[PET-MAD-S 1.6 (machine-learned potential)] InScGe in No. 216 (remark: doubtful: the cell is unstable against strain in DFT): elastic constant C11 = -20.52 GPa, elastic constant C12 = 79.07 GPa, elastic constant C44 = -172.9 GPa
[PBEsol] CuO in P42/mnm (remark: doubtful: the cell is unstable against strain in DFT): elastic constant C11 = 192.9 GPa, elastic constant C12 = 129.9 GPa, elastic constant C13 = 129.8 GPa, elastic constant C33 = 176.2 GPa, elastic constant C44 = -40.85 GPa
[SevenNet-l3i5+D3(BJ) (machine-learned potential)] TiMgO3 in No. 99 (remark: doubtful: the cell is unstable against strain in DFT): elastic constant C11 = 175.0 GPa, elastic constant C12 = 35.13 GPa, elastic constant C13 = 44.12 GPa, elastic constant C33 = 90.73 GPa, elastic constant C44 = -53.50 GPa
[EAM (force field)] CuAl2 in Fm-3m, on the lattice of PtAl2: elastic constant C11 = 125.3 GPa, elastic constant C12 = 85.70 GPa, elastic constant C44 = -5.39 GPa
[MACE-MPA-0 (machine-learned potential)] Sr2YRuO6 in R-3: elastic constant C11 = 200.6 GPa, elastic constant C12 = 126.6 GPa, elastic constant C13 = 91.61 GPa, elastic constant C33 = 185.5 GPa, elastic constant C44 = -12.30 GPa
[r2SCAN] InB2N2P in No. 156 (remark: doubtful: the cell is unstable against strain in DFT): elastic constant C11 = -149.9 GPa, elastic constant C12 = 540.6 GPa, elastic constant C13 = 90.48 GPa, elastic constant C33 = 476.7 GPa, elastic constant C44 = 71.47 GPa
[SevenNet-0 (machine-learned potential)] GeZnO2 in P3m1: elastic constant C11 = 94.70 GPa, elastic constant C12 = 68.60 GPa, elastic constant C13 = 11.51 GPa, elastic constant C33 = 69.24 GPa, elastic constant C44 = -14.59 GPa
[PBE+D4] K3SbS4 in No. 217: elastic constant C11 = 42.18 GPa, elastic constant C12 = 6.01 GPa, elastic constant C44 = -1.04 GPa